Computed values

| Compound | Space group | Case | Method | a-axis length [Å] | Unit-cell edge length c [Å] | ⟨d⟩ from the doped site to its 6 NNs [Å] | Relative change in mean atomic volume [%] |
|---|---|---|---|---|---|---|---|
| Cu$_3$Sr | #166 | substitutional Ag impurity at the Cu site (site 1 of 2), 16.7% Ag-doped | DFT-r2SCAN | 4.294 | 15.66 | 2.516 | 5.178 |